DFT results

## freestanding (001)-oriented tetragonal Hf0.5Zr0.5O2 (P42/nmc) thin film with a thickness of 6 cation layers, Miller indices referred to a 3.6 × 3.6 × 5.2 Å cell, alternating Hf and Zr planes, 4 H2O adsorbed per 26 Å² cell on each surface
r²SCAN+rVV10 results
remark: not checked against measurements; the bare film is only metastable; it may have no barrier to the lower form; some molecules are loosely bound and turn easily; sensitive to the arrangement of H; only metastable
change in ionisation energy from the bare film (from the bulk band edge, mean of both faces): -0.68 eV